Computed values

We ran DFT (r2SCAN) on Si on C's site near the interface of SiO2 on the polar faces of 4H-SiC (model 3) (3.0 Å into the 4H-SiC from interface 2, the C face, (000-1), of 4H-SiC against SiO2, at a site bonded to 4 Si) (remark: one site in one model; one charge is only metastable; the same calculation in HSE06 missed its lab check) and found that its transition level above valence band of 4H-SiC (0/-1) is 2.68 eV.